compound, symmetry, system, theory, remark, result
bare Mo(110) surface, -, "reaction CF3C2H4SH → C3H4F3S* + H* (by C-H scission), 1.12 nm² supercell", rev-vdW-DF2//r2SCAN+rVV10, r2SCAN+rVV10 missed its lab check on barriers, "transition-state energy relative to the adsorbed state 0.65 eV; transition-state level, with the zero of energy at the separated reactants -1.06 eV"
freestanding (111)-oriented monoclinic HfO2 (P21/c) thin film with a thickness of 2 cation layers, -, after adsorption of 4 H2O per 49 Å² on each of the two surfaces, PBEsol on r2SCAN+rVV10 geometries, not checked against measurements, ΔE vs. bulk m-phase (P21/c) and free H2O at 0 K -186.6 meV per cation
zinc at the Σ5 (001) twist grain boundary in face-centered cubic rhodium, -, A = 0.72 nm² per solute, RPBE, only its sign in r2SCAN was checked against measurements, "Rice-Wang change in cleavage work per impurity atom (negative when embrittling), impurity at its minimum-energy site on either cleaved surface -0.37 eV"
homogeneous gas reaction OsO4 + H2 → OsO2(OH)2 (addition route), -, -, PW6B95-D3(BJ)//ωB97X-D3(BJ), not checked against measurements, "enthalpy of activation at 298 K (singlet pathway, from separated reactants) 99.5 kJ/mol"
cubic indium(III) phosphide, F-43m, "γ-line for a rigid shift of 1/2[1-10] on the (111) plane, shuffle set, 3% tensile strain normal to the slip plane, including work against the constant normal stress", DFT (r2SCAN), -, magnitude of the slip vector 4.177 Å
H2F3⁻-induced Si–H bond rupture in Si(SiH3)3-H (a molecular model of silicon) in aqueous media, -, "extra explicit waters: 3, etchant: 1 M, mechanism: associative", ωB97M-V/SMD//B3LYP-D4, this method missed its lab check, "free energy of the pre-reaction complex with respect to the isolated reactants at 25 °C 31.6 kJ/mol; Gibbs free energy of the first transition state (Si-F bond formation and 3 H transfers) relative to the separated reactants at 25 °C 80.1 kJ/mol; ΔG(separated reactants → intermediate adduct) at 25 °C 66.4 kJ/mol; free energy of the second transition state (Si–H bond breaking and hydrogen transfer) with respect to the isolated reactants at 25 °C 87.3 kJ/mol; product-complex free energy at 25 °C, referenced to the free reactants -24.7 kJ/mol"
"one Bi atom on suspended single-layer 1T-SnS2 with a closest-spaced pair of V_S, one per face", -, -, RPBE on r2SCAN+rVV10 geometries, the same calculation in r2SCAN+rVV10 missed its lab check, "Eb at the lowest-energy site, relative to the free atom (positive = bound) 1.38 eV; transition-state energy for penetration relative to the free atom 0.53 eV; ΔE at the most stable site, relative to an adatom on the defect-free sheet -0.94 eV; energy at the top of the pass-through path measured from the adatom state on the pristine monolayer 0.97 eV"
aqueous [VO(O2)2(OH)]²⁻, -, "roughly pentagonal pyramidal, singlet, ligand bound by 4 O; ligand, in any protonation state: peroxide", ωB97M-V/SMD//B3LYP-D4 with no outer waters, -, E(HOMO) -8.566 eV; E_LUMO (possibly a diffuse state) 1.026 eV; solvation energy ΔE_solv in implicit solvent -913.2 kJ/mol; molecular dipole moment referenced to the center of mass 2.07 D
the gas-phase reaction Ti(NMe2)4 + NH3 → Ti(NH2)(NMe2)3 + HNMe2, -, -, PBE0-D3(BJ), not checked against measurements, "reaction enthalpy change, ΔH_rxn (298 K) 13.7 kJ/mol; reaction entropy at 298 K and 1 bar 37 J/(mol K)"
dissociative electron capture by gaseous WO2(OH)2 to form the WO2(OH)⁻ anion and neutral OH, -, -, CCSD(T)//ωB97X-D3(BJ), not checked against measurements, "Eth (thermochemical, 0 K) 2.87 eV"
gas-phase reaction Rh(EtCp)(CO)2 → Rh(CO)2 + EtCp, -, -, a collision-limit estimate on ωB97M-V//PBE0-D3(BJ), "not checked against measurements; unsure, as CCSD(T) disagrees", "log10 k∞ (s⁻¹), upper bound, 200 °C -19.5; log10 k∞ (s⁻¹), upper bound, 300 °C -12.4; log10 k∞ (s⁻¹), upper bound, 400 °C -7.5"
non-crystalline In-Zn oxide of metal composition In:Zn = 2:1, -, "Zn atom (bonded to 4 O; 2.33 Å from the defect) at interstitial H (charge -1; as a hydroxyl; nearest metals Zn at 2.3 Å, Zn at 2.5 Å, In at 2.7 Å, In at 2.9 Å and In at 2.9 Å)", DFT (r2SCAN), "such values missed their lab check; a learned potential made the glass; it may ionize in a larger cell; metals trap two of the electrons, and in HSE06 such forms are almost never as stable as charge +1; includes a lasting rearrangement of the glass", ⁶⁷Zn NMR quadrupolar coupling parameter C_Q 37.8 MHz; EFG asymmetry parameter η 0.25
bare Pt(111) surface, -, "tricarbonyl(trimethylenemethane)ruthenium adsorbed on a full inhibitor layer of aniline (bound by aniline → aniline*; 1.8 per nm²), less one molecule per cell,, 1.67 nm² supercell", transition-state theory on rev-vdW-DF2//r2SCAN+rVV10, not checked against measurements; with estimated vibrations, Arrhenius parameter Ea of molecular desorption at 250 °C 3.32 eV; decadic logarithm of the molecular desorption rate constant in s⁻¹ at 150 °C -20.7; decadic logarithm of the molecular desorption rate constant in s⁻¹ at 250 °C -13.1; decadic logarithm of the molecular desorption rate constant in s⁻¹ at 350 °C -8.0
bare Cu(111) surface, -, "octylphosphonic acid adsorbed, 1.48 nm² supercell", transition-state theory on optB88-vdW//r2SCAN+rVV10, not checked against measurements; crowded by its periodic images, Arrhenius parameter Ea of molecular desorption at 250 °C 1.67 eV; decadic logarithm of the molecular desorption rate constant in s⁻¹ at 150 °C 0.3; decadic logarithm of the molecular desorption rate constant in s⁻¹ at 250 °C 4.1; decadic logarithm of the molecular desorption rate constant in s⁻¹ at 350 °C 6.7; decadic logarithm of the molecular desorption rate constant in s⁻¹ at 450 °C 8.5
low-density amorphous InGaZnO4 (5.53 g/cm³), -, "O atom (bonded to 1 In, 1 Ga and 2 Zn at 1.84 to 2.15 Å), melt-quench model no. 3, without defects", HSE06 on r2SCAN geometries, "such values missed their lab check; a learned potential made the glass; the sign means little, as η is near 1", oxygen-17 quadrupolar coupling C_Q 2.75 MHz
α-quartz silicon dioxide, P3_221, "B_Si-Cu_i, lowest-energy configuration for each charge state", DD-r2SCAN, not checked against measurements, "ε(0/+1) − Ev 4.85 eV; d(ET − EV)/dp, +1/0 level 31 meV/GPa; rate of change with pressure of EC − ET for the (+1/0) level 98 meV/GPa"
breaking of the Si-N bond by OH⁻(aq) in SiN_x modeled as the cluster Si(NHSiH3)2(NH2)-NH2, -, "extra explicit waters: 3, etchant: 1 M, mechanism: associative", r2SCAN-D4/SMD//B3LYP-D4, this method missed its lab check, "free energy of the pre-reaction complex with respect to the isolated reactants at 25 °C 23.4 kJ/mol; first transition-state free energy referenced to the reactants at infinite separation (silicon–oxygen bond formation, 25 °C) 56.6 kJ/mol; ΔG of the first intermediate (adduct) vs. separated reactants at 25 °C 33.9 kJ/mol; Gibbs free energy change from the separated reactants to the second intermediate, an adduct, at 25 °C 7.0 kJ/mol; product-complex free energy at 25 °C, referenced to the free reactants -48.1 kJ/mol"
a bilayer of α-In2Se3-type Ga2Se3 (fourfold side down) in AbBcA BcCaB stacking, -, "sites lettered from the bottom, anions in capitals", r2SCAN+rVV10, "rough, as the fitted sliding curve is poor", interlayer C-mode frequency (rigid-layer approximation) 12.9 cm⁻¹
a parallel bilayer of CdI2-type CaCl2 on InSe sliding from AbbA BcA to AbbA CaB stacking, -, "sites lettered from the bottom, anions in capitals, strained to a common lattice", rev-vdW-DF2, not checked against measurements, a-axis lattice constant 4.048 Å; change in electrostatic potential difference across the slab (vacuum above minus vacuum below) -70.0 mV; switchable 2D sheet polarization (half the size of the change in dipole per area normal to the plane) 0.310 pC/m
aluminium oxide, -, "oxygen recoil atom, α-Al2O3 structure type, 4 coordinating Al atoms, supercell of 190 atoms at 0 K, momentum imparted along [-0.77 -0.23 1 0.05], 53° from the vector to a coordinating atom, O atom 2.5 Å ahead lying 0.6 Å off the recoil line", PBEsol molecular dynamics, the same calculation in r2SCAN missed its lab check in oxides, threshold displacement energy for any permanent damage 23.7 eV
a-InGaZnO (In:Ga:Zn = 3:1:1), -, "O atom (bonded to 1 In and 3 Zn; to 1 In and 2 Zn without the defect; 2.64 Å from the defect) at interstitial H (charge -1; as H on metal; nearest metals Zn at 1.7 Å, In at 1.9 Å, Zn at 2.5 Å, Ga at 3.0 Å and In at 3.1 Å)", HSE06 on r2SCAN geometries, such values missed their lab check; a learned potential made the glass; usually not the lowest form at this charge, oxygen-17 quadrupolar coupling C_Q 4.27 MHz
Ir(acac) adsorbed on Ir(211), -, acac: acetylacetonate, rev-vdW-DF2, -, net Bader charge of the adsorbate -0.19 e; change in work function due to adsorption of one adsorbate per 1.09 nm² -1.10 eV; wavenumber of the stiffest harmonic adsorbate mode 3061 cm⁻¹
"polar orthorhombic (Pca21) ZrO2 with Y on 6.25% of the cation sites, Ge on 3.12% of the cation sites and compensating vacancies on 1.56% of the O sites", -, "stress-free, one quasi-random Zr29Y2GeO63 cell, lowest unconstrained path found for polarization reversal in 32 formula units", r2SCAN+rVV10, not checked against measurements, "transition-state energy for polarization switching, relative to the initial polar state 26.4 meV per formula unit"
clean TiN(100) surface, -, "reaction SiMe3Cl → C3H8ClSi* + H* (by C-H scission, with the H going to the surface's N; SiMe3Cl = chlorotrimethylsilane), 1.16 nm² supercell", RPBE//r2SCAN+rVV10, r2SCAN+rVV10 missed its lab check on barriers; its electronic state is in doubt, "transition-state energy relative to the adsorbed state 1.31 eV; transition-state level, with the zero of energy at the separated reactants 1.68 eV"
a-InGaZnO (In:Ga:Zn = 4:2:3), -, "O atom (bonded to 1 In and 2 Ga; 3.60 Å from the defect) at interstitial H (charge -1; as H on metal; nearest metals Zn at 1.6 Å, Zn at 2.0 Å, Ga at 2.5 Å, In at 3.2 Å and In at 3.2 Å)", LAK on r2SCAN geometries, such values missed their lab check; a learned potential made the glass; usually not the lowest form at this charge, oxygen-17 quadrupolar coupling C_Q -4.78 MHz
ordinary Hf–O bond in the vicinity of the interface of amorphous HfO2 on amorphous In3GaZn2O8, -, "1.7 Å into the amorphous HfO2 from interface 2, total charge 0, reaction: Hf-O + H2 → Hf-H + H-O", hybrid DFT (HSE06), one path at one site in one model; not checked against measurements, "EIS relative to neutral site + H2(g) 0.91 eV; transition-state energy relative to the isolated neutral site and gas-phase H2 2.07 eV; final-state energy, EFS, with the bare neutral site and H2 in the gas phase as the energy zero 1.48 eV"
Al2O3 on In3GaZn2O8 (both amorphous), -, O atom (bonded to 3 Al at 1.79 to 1.82 Å; 2.4 Å from the defect's centre; 5.0 Å into the amorphous Al2O3 from the interface) at an O vacancy (charge +2; 4.2 Å into the amorphous Al2O3 from the interface) in a stack, r2SCAN ΔSCF on HSE06 geometries, atoms' shifts narrowly missed their lab check; one small model of the interface; includes a wider rearrangement of the stack; includes this model's interface dipole, O 1s core-level shift with respect to the mean binding energy in the interior of a-In3GaZn2O8 without the defect 2.01 eV
formation of [Si(C4H3O5)(OH)3]²⁻ from [SiO2(OH)2]²⁻ and C4H6O5 in aqueous solution with release of H2O, -, "ligand, in any protonation state: L-malate", PBE0-D3(BJ)/SMD//B3LYP-D4 with 12 explicit outer waters, "not checked against measurements, and ωB97M-V/SMD's mean absolute error on binding constants is 1.8 log units", log_10 K (25 °C) 10.1
prereaction complex for CH3CH2OH(g) + SiH(NH2)3(g) → H2(g) + Si(NH2)3(OCH2CH3)(g), -, singlet; second reactant: a molecular model of a hydride on nitride; surface modeled: silicon nitride, ωB97M-V//ωB97X-D3(BJ), not checked against measurements, H − H(separated reactants) at 298 K -27.1 kJ/mol
"TiO2:Zr (rutile, 5 Zr_Ti in 8 f.u.)", -, "one quasi-random cell, stress-free, space group Imm2", r2SCAN+rVV10, not checked against measurements, O character of the VBM 0.99; proportion of the conduction band edge derived from titanium states 0.85; proportion of the conduction band edge derived from oxygen states 0.09; proportion of the conduction band edge derived from zirconium states 0.06
formation of the MoH(CO)3⁻ product ion from gas-phase MoH(CO)4⁻ by CO loss, -, -, ωB97M-V//ωB97X-D3(BJ), not checked against measurements, ΔE_diss(0 K) 1.41 eV
an O vacancy near the interface of orthorhombic Hf0.5Zr0.5O2(100) on amorphous SiO2, -, "0.3 Å into the orthorhombic Hf0.5Zr0.5O2 from interface 1, total charge +1, reaction: H in the O vacancy → the vacancy + H on a nearby anion", r2SCAN + harmonic transition-state theory, one path at one site in one model; only H's modes are counted; no tunnelling; not checked against measurements, "H/D KIE for the forward step at 125 °C 2.6; H/D KIE for the forward step at 400 °C 1.9; kinetic isotope effect on the reverse rate constant, kH/kD, at 125 °C 4.8; kinetic isotope effect on the reverse rate constant, kH/kD, at 400 °C 2.7"